First-principles data

With vdW-DF, we obtain for Cd5SSeTe3 [R3m] (R3m order with 21% unlike pairs) (remark: doubtful: it includes the strain energy of another functional's geometry) an energy measured from that of the R3m ordering with an unlike-pair fraction of 14% of 0.464 meV per atom.